First-principles data

Within r2SCAN+rVV10, a shorted capacitor of polar (Pca21) ZrO2 (001) between W(110) electrodes (8 cation planes thick, bcc W strained to fit the film, abrupt single-domain model, polarization counted from cubic fluorite, with 1/2 H added for each outermost cation at its top interface, polarized toward the top interface, at the interface that the polarization points toward) (remark: not checked against measurements) is found to have a number of contacts from film H to electrode W, normalized by interface area of 5.0 per nm², a minimum d(H–W) across the interface (film H, electrode W) of 1.77 Å, an average H(film)–W(electrode) bond length of 1.84 Å, a number of contacts from film O to electrode W, normalized by interface area of 8.8 per nm², a minimum d(O–W) across the interface (film O, electrode W) of 2.03 Å and an average O(film)–W(electrode) bond length of 2.11 Å.